First-principles data

Q: What does r2SCAN give for NiBaC [C2/m] (remark: the magnetic order is undecided)?
A: The highest magnetic moment on any atom is 0.29 Bohr magnetons, the saturation magnetisation μ_0M_s is 0.00 T, the abs(P(E$_{F}$)) is 0.00 % and the energy by which FM order is favored over the best competing order is -3 meV per magnetic atom.